First-principles data

According to r²SCAN, F on O's site next to a vacancy of Zn in wurtzite ZnO in P63mc (charge -1) (remark: such values missed their lab check, which had only other elements) has an initial-state Zn 2p core-level shift (CLS) in binding energy vs. pristine bulk, mean over 3 atoms 2.5 Å from the defect centre of 0.03 eV, an initial-state Zn 2p core-level shift (CLS) in binding energy vs. pristine bulk, mean over 3 atoms 3.4 Å from the defect centre of -0.65 eV, an initial-state Zn 2p core-level shift (CLS) in binding energy vs. pristine bulk, mean over 2 atoms 3.9 Å from the defect centre of -0.68 eV and an initial-state Zn 2p core-level shift (CLS) in binding energy vs. pristine bulk, mean over 2 atoms 4.2 Å from the defect centre of -0.69 eV.